compound	method	favoured charge state q for E_F in the middle of the gap [e]
Nb on W's site beside Cl on S's site in free-standing monolayer 2H-WS2	rev-vdW-DF2	0.00
W_Mo in free-standing monolayer 2H-MoS2 under 4% biaxial tensile strain	rev-vdW-DF2	0.00
zinc substituting for boron next to an adsorbed hydrogen atom in suspended monolayer h-BN	r2SCAN+rVV10	0.00
monolayer 1T-PtSe2 (free-standing) containing CO_Se	r2SCAN+rVV10	0.00